Computed values

delafossite CuFeO2 in R-3m, gap: HSE06, wavelength: 589, thickness: 30
functional: r2SCAN+U
calculated Kane parameter Ep for the transition across the lowest direct bandgap: 0.27 eV

InTeI in #156
functional: r2SCAN+rVV10
calculated Kane parameter Ep for the transition across the lowest direct bandgap: 2.51 eV

InS in #166
functional: r2SCAN+rVV10
calculated Kane parameter Ep for the transition across the lowest direct bandgap: 2.69 eV

Li2CaSi4S4 in #164
functional: r2SCAN+rVV10
calculated Kane parameter Ep for the transition across the lowest direct bandgap: 1.60 eV

Ba4Zr2SnTeO12 in R3
functional: r2SCAN meta-GGA
calculated Kane parameter Ep for the transition across the lowest direct bandgap: 1.58 eV